{"formula": "wurtzite AlN", "sg": "P63mc", "case": "Sc on Al's site next to Si on Al's site, in its lowest form at each charge", "xc": "DFT-HSE06", "remark": "not checked against measurements", "hydrostatic strain-induced shift in formation energy for charge state q = 0 at ΔV/V = -1.5% [meV]": 113, "hydrostatic strain-induced shift in formation energy for charge state q = 0 at ΔV/V = +1.5% [meV]": -111, "formation energy at -2% (001) biaxial strain relative to the unstrained crystal, q = 0 [meV]": 238, "formation energy at +2% (001) biaxial strain relative to the unstrained crystal, q = 0 [meV]": -293, "formation enthalpy change of the defect in charge state 0 with uniaxial loading along [100] to -1% strain, preferred orientation [meV]": 31, "formation enthalpy change of the defect in charge state 0 with uniaxial loading along [100] to +1% strain, preferred orientation [meV]": -55}
{"formula": "monoclinic ZrO2", "sg": "P21/c", "case": "Ti on Zr's site next to interstitial O, in its lowest form at each charge", "xc": "DFT-HSE06", "remark": "not checked against measurements", "ΔE_f (q = -2, E_F = E_VBM) at a hydrostatic volume change ΔV/V_0 = -1.5% [meV]": -47, "ΔE_f (q = -2, E_F = E_VBM) at a hydrostatic volume change ΔV/V_0 = +1.5% [meV]": 76, "strain-induced shift in formation energy under -2% in-plane biaxial strain on (001), q = -2, E_F = E_VBM [meV]": -35, "strain-induced shift in formation energy under +2% in-plane biaxial strain on (001), q = -2, E_F = E_VBM [meV]": 118, "strain-induced shift in formation energy for charge state q = -2 with E_F at the valence band maximum, uniaxial stress along [100], ε = -1% [meV]": -39, "strain-induced shift in formation energy for charge state q = -2 with E_F at the valence band maximum, uniaxial stress along [100], ε = +1% [meV]": 52}
{"formula": "GaAs", "case": "Ga-on-As antisite defect, energetically preferred configuration in each charge state", "xc": "DFT-HSE06", "ΔE_f (q = -1, E_F = E_VBM) at a hydrostatic volume change ΔV/V_0 = -1.5% [meV]": 37, "ΔE_f (q = -1, E_F = E_VBM) at a hydrostatic volume change ΔV/V_0 = +1.5% [meV]": -40, "change in defect formation energy at -2% biaxial strain in the (001) plane, most favorable orientation, charge state -1, Fermi level at the VBM [meV]": -99, "change in defect formation energy at +2% biaxial strain in the (001) plane, most favorable orientation, charge state -1, Fermi level at the VBM [meV]": -262, "formation energy at -1% strain under [110] uniaxial stress relative to the unstrained crystal, charge state -1, energetically most favourable orientation, Fermi level at the valence band maximum [meV]": -88, "formation energy at +1% strain under [110] uniaxial stress relative to the unstrained crystal, charge state -1, energetically most favourable orientation, Fermi level at the valence band maximum [meV]": -68}
{"formula": "HfO2", "sg": "Pca21", "case": "Y on Hf's site next to interstitial H, in its lowest form at each charge", "xc": "DFT-HSE06", "remark": "not checked against measurements", "ΔE_f (q = -2, E_F = E_VBM) at a hydrostatic volume change ΔV/V_0 = -1.5% [meV]": 208, "ΔE_f (q = -2, E_F = E_VBM) at a hydrostatic volume change ΔV/V_0 = +1.5% [meV]": -192, "strain-induced shift in formation energy under -2% in-plane biaxial strain on (001), q = -2, E_F = E_VBM [meV]": 141, "strain-induced shift in formation energy under +2% in-plane biaxial strain on (001), q = -2, E_F = E_VBM [meV]": -181, "strain-induced shift in formation energy for charge state q = -2 with E_F at the valence band maximum, uniaxial stress along [100], ε = -1% [meV]": -16, "strain-induced shift in formation energy for charge state q = -2 with E_F at the valence band maximum, uniaxial stress along [100], ε = +1% [meV]": 15}
{"formula": "diamond cubic Si", "sg": "Fd-3m", "case": "Au on Si's site next to interstitial vanadium (V, which isn't a vacancy), in its lowest form at each charge", "xc": "DFT-HSE06", "ΔE_f (q = -1, E_F = E_VBM) at a hydrostatic volume change ΔV/V_0 = -1.5% [meV]": 87, "ΔE_f (q = -1, E_F = E_VBM) at a hydrostatic volume change ΔV/V_0 = +1.5% [meV]": -85, "change in defect formation energy at -2% biaxial strain in the (001) plane, most favorable orientation, charge state -1, Fermi level at the VBM [meV]": 35, "change in defect formation energy at +2% biaxial strain in the (001) plane, most favorable orientation, charge state -1, Fermi level at the VBM [meV]": -325, "formation energy at -1% strain under [110] uniaxial stress relative to the unstrained crystal, charge state -1, energetically most favourable orientation, Fermi level at the valence band maximum [meV]": -68, "formation energy at +1% strain under [110] uniaxial stress relative to the unstrained crystal, charge state -1, energetically most favourable orientation, Fermi level at the valence band maximum [meV]": -99}
{"formula": "4H-SiC", "sg": "#186", "case": "substitutional N impurity at the C site paired with a substitutional Sc impurity at the Si site, energetically preferred configuration in each charge state", "xc": "DFT-HSE06", "remark": "not checked against measurements", "hydrostatic strain-induced shift in formation energy for charge state q = 0 at ΔV/V = -1.5% [meV]": 142, "hydrostatic strain-induced shift in formation energy for charge state q = 0 at ΔV/V = +1.5% [meV]": -139, "formation energy at -2% (001) biaxial strain relative to the unstrained crystal, q = 0 [meV]": 453, "formation energy at +2% (001) biaxial strain relative to the unstrained crystal, q = 0 [meV]": -476, "formation enthalpy change of the defect in charge state 0 with uniaxial loading along [100] to -1% strain, preferred orientation [meV]": 56, "formation enthalpy change of the defect in charge state 0 with uniaxial loading along [100] to +1% strain, preferred orientation [meV]": -112}
{"formula": "Ge", "case": "vacancy paired with H at an interstitial site, energetically preferred configuration in each charge state", "xc": "DFT-HSE06", "ΔE_f (q = -2, E_F = E_VBM) at a hydrostatic volume change ΔV/V_0 = -1.5% [meV]": -75, "ΔE_f (q = -2, E_F = E_VBM) at a hydrostatic volume change ΔV/V_0 = +1.5% [meV]": 58, "change in defect formation energy at -2% biaxial strain in the (001) plane, most favorable orientation, charge state -2, Fermi level at the VBM [meV]": -470, "change in defect formation energy at +2% biaxial strain in the (001) plane, most favorable orientation, charge state -2, Fermi level at the VBM [meV]": -359, "formation energy at -1% strain under [110] uniaxial stress relative to the unstrained crystal, charge state -2, energetically most favourable orientation, Fermi level at the valence band maximum [meV]": -244, "formation energy at +1% strain under [110] uniaxial stress relative to the unstrained crystal, charge state -2, energetically most favourable orientation, Fermi level at the valence band maximum [meV]": -92}
{"formula": "InP", "case": "substitutional Be impurity at the In site paired with a P-on-In antisite defect, energetically preferred configuration in each charge state", "xc": "DFT-HSE06", "hydrostatic strain-induced shift in formation energy for charge state q = 0 at ΔV/V = -1.5% [meV]": -245, "hydrostatic strain-induced shift in formation energy for charge state q = 0 at ΔV/V = +1.5% [meV]": 229, "change in defect formation energy at -2% biaxial strain in the (001) plane, most favorable orientation, charge state 0 [meV]": -325, "change in defect formation energy at +2% biaxial strain in the (001) plane, most favorable orientation, charge state 0 [meV]": 262, "formation enthalpy change of the defect in charge state 0 with uniaxial loading along [110] to -1% strain, preferred orientation [meV]": -107, "formation enthalpy change of the defect in charge state 0 with uniaxial loading along [110] to +1% strain, preferred orientation [meV]": 30}
{"formula": "α-Al2O3", "case": "substitutional Ca impurity at the Al site paired with a substitutional Mg impurity at the Al site, energetically preferred configuration in each charge state", "xc": "DFT-HSE06", "remark": "the supercell may bias an open shell's anisotropy; not checked against measurements", "ΔE_f (q = -1, E_F = E_VBM) at a hydrostatic volume change ΔV/V_0 = -1.5% [meV]": 400, "ΔE_f (q = -1, E_F = E_VBM) at a hydrostatic volume change ΔV/V_0 = +1.5% [meV]": -397, "strain-induced shift in formation energy under -2% in-plane biaxial strain on (001), q = -1, E_F = E_VBM [meV]": 880, "strain-induced shift in formation energy under +2% in-plane biaxial strain on (001), q = -1, E_F = E_VBM [meV]": -1098, "formation energy at -1% strain under [100] uniaxial stress relative to the unstrained crystal, charge state -1, energetically most favourable orientation, Fermi level at the valence band maximum [meV]": 120, "formation energy at +1% strain under [100] uniaxial stress relative to the unstrained crystal, charge state -1, energetically most favourable orientation, Fermi level at the valence band maximum [meV]": -240}
{"formula": "diamond (C)", "case": "substitutional Ge atom paired with a substitutional N atom, energetically preferred configuration in each charge state", "xc": "DFT-HSE06", "hydrostatic strain-induced shift in formation energy for charge state q = 0 at ΔV/V = -1.5% [meV]": 543, "hydrostatic strain-induced shift in formation energy for charge state q = 0 at ΔV/V = +1.5% [meV]": -530, "change in defect formation energy at -2% biaxial strain in the (001) plane, most favorable orientation, charge state 0 [meV]": 1045, "change in defect formation energy at +2% biaxial strain in the (001) plane, most favorable orientation, charge state 0 [meV]": -1354, "formation enthalpy change of the defect in charge state 0 with uniaxial loading along [110] to -1% strain, preferred orientation [meV]": 246, "formation enthalpy change of the defect in charge state 0 with uniaxial loading along [110] to +1% strain, preferred orientation [meV]": -428}
{"formula": "monoclinic Ga2O3", "case": "substitutional Ti impurity at the Ga site paired with a Ga vacancy, energetically preferred configuration in each charge state", "xc": "DFT-HSE06", "remark": "not checked against measurements", "ΔE_f (q = -2, E_F = E_VBM) at a hydrostatic volume change ΔV/V_0 = -1.5% [meV]": 40, "ΔE_f (q = -2, E_F = E_VBM) at a hydrostatic volume change ΔV/V_0 = +1.5% [meV]": -56, "strain-induced shift in formation energy under -2% in-plane biaxial strain on (001), q = -2, E_F = E_VBM [meV]": -170, "strain-induced shift in formation energy under +2% in-plane biaxial strain on (001), q = -2, E_F = E_VBM [meV]": -176, "strain-induced shift in formation energy for charge state q = -2 with E_F at the valence band maximum, uniaxial stress along [100], ε = -1% [meV]": 79, "strain-induced shift in formation energy for charge state q = -2 with E_F at the valence band maximum, uniaxial stress along [100], ε = +1% [meV]": -94}
{"formula": "cubic Y2O3", "sg": "Ia-3", "case": "Hf on Y's site next to N on O's site, in its lowest form at each charge", "xc": "DFT-HSE06", "remark": "not checked against measurements", "hydrostatic strain-induced shift in formation energy for charge state q = 0 at ΔV/V = -1.5% [meV]": -78, "hydrostatic strain-induced shift in formation energy for charge state q = 0 at ΔV/V = +1.5% [meV]": 77, "change in defect formation energy at -2% biaxial strain in the (001) plane, most favorable orientation, charge state 0 [meV]": -114, "change in defect formation energy at +2% biaxial strain in the (001) plane, most favorable orientation, charge state 0 [meV]": 87, "formation enthalpy change of the defect in charge state 0 with uniaxial loading along [110] to -1% strain, preferred orientation [meV]": -39, "formation enthalpy change of the defect in charge state 0 with uniaxial loading along [110] to +1% strain, preferred orientation [meV]": -5}
{"formula": "alpha-quartz SiO2", "case": "substitutional Hf impurity at the Si site paired with K at an interstitial site, energetically preferred configuration in each charge state", "xc": "DFT-HSE06", "remark": "depends on the cell's size; not checked against measurements", "ΔE_f (q = +1, E_F = E_VBM) at a hydrostatic volume change ΔV/V_0 = -1.5% [meV]": 157, "ΔE_f (q = +1, E_F = E_VBM) at a hydrostatic volume change ΔV/V_0 = +1.5% [meV]": -141, "strain-induced shift in formation energy under -2% in-plane biaxial strain on (001), q = +1, E_F = E_VBM [meV]": 443, "strain-induced shift in formation energy under +2% in-plane biaxial strain on (001), q = +1, E_F = E_VBM [meV]": -357, "formation energy at -1% strain under [100] uniaxial stress relative to the unstrained crystal, charge state +1, energetically most favourable orientation, Fermi level at the valence band maximum [meV]": 31, "formation energy at +1% strain under [100] uniaxial stress relative to the unstrained crystal, charge state +1, energetically most favourable orientation, Fermi level at the valence band maximum [meV]": -129}
{"formula": "AlAs", "case": "substitutional Be impurity at the Al site, energetically preferred configuration in each charge state", "xc": "DFT-HSE06", "remark": "not checked against measurements", "ΔE_f (q = -1, E_F = E_VBM) at a hydrostatic volume change ΔV/V_0 = -1.5% [meV]": -82, "ΔE_f (q = -1, E_F = E_VBM) at a hydrostatic volume change ΔV/V_0 = +1.5% [meV]": 76, "strain-induced shift in formation energy under -2% in-plane biaxial strain on (001), q = -1, E_F = E_VBM [meV]": -189, "strain-induced shift in formation energy under +2% in-plane biaxial strain on (001), q = -1, E_F = E_VBM [meV]": -21, "strain-induced shift in formation energy for charge state q = -1 with E_F at the valence band maximum, uniaxial stress along [110], ε = -1% [meV]": -89, "strain-induced shift in formation energy for charge state q = -1 with E_F at the valence band maximum, uniaxial stress along [110], ε = +1% [meV]": -5}
{"formula": "GaN", "case": "substitutional Mn impurity at the Ga site paired with a substitutional Si impurity at the Ga site, energetically preferred configuration in each charge state", "xc": "DFT-HSE06", "remark": "not checked against measurements", "ΔE_f (q = +1, E_F = E_VBM) at a hydrostatic volume change ΔV/V_0 = -1.5% [meV]": -73, "ΔE_f (q = +1, E_F = E_VBM) at a hydrostatic volume change ΔV/V_0 = +1.5% [meV]": 70, "strain-induced shift in formation energy under -2% in-plane biaxial strain on (001), q = +1, E_F = E_VBM [meV]": -68, "strain-induced shift in formation energy under +2% in-plane biaxial strain on (001), q = +1, E_F = E_VBM [meV]": 139, "formation energy at -1% strain under [100] uniaxial stress relative to the unstrained crystal, charge state +1, energetically most favourable orientation, Fermi level at the valence band maximum [meV]": 16, "formation energy at +1% strain under [100] uniaxial stress relative to the unstrained crystal, charge state +1, energetically most favourable orientation, Fermi level at the valence band maximum [meV]": 17}